DFT results

Crystal; System; Functional; Remark; Result
gaseous SiBr3; name: tribromosilyl radical; binary-encounter-Bethe (BEB) theory on Hartree-Fock orbitals with an ωB97M-V threshold; not checked against measurements; "total ionisation cross section σ_ion for 70 eV electrons 14.3 Å²; total ionisation cross section σ_ion for 100 eV electrons 13.3 Å²; total ionisation cross section σ_ion for 200 eV electrons 9.94 Å²; total ionisation cross section σ_ion for 500 eV electrons 5.54 Å²; total ionisation cross section σ_ion for 1000 eV electrons 3.28 Å²"
adsorbate-free monoclinic HfO2(-111); reaction MoCl5 → MoCl4* + Cl* (dissociative adsorption), 1.31 nm² simulation cell; transition-state theory on rev-vdW-DF2//r2SCAN+rVV10; r2SCAN+rVV10 missed its lab check on barriers; "log k (base 10, s⁻¹) referenced to the adsorbed state, T = 100 °C 8.1; log k (base 10, s⁻¹) referenced to the adsorbed state, T = 200 °C 9.0; log k (base 10, s⁻¹) referenced to the adsorbed state, T = 300 °C 9.6; log k (base 10, s⁻¹) referenced to the adsorbed state, T = 400 °C 10.0"